Formula & System & Method & Remark & E$_{seg}$ (best site, relative to the matching site in bulk RuAl, negative if bound) [eV] \\
\hline
S on the Ru site at the Σ3 (111)[1-10] symmetric tilt grain boundary of CsCl-type RuAl & 1.62 solute atoms/nm² & DFT-PBEsol & not checked against measurements & -1.39 \\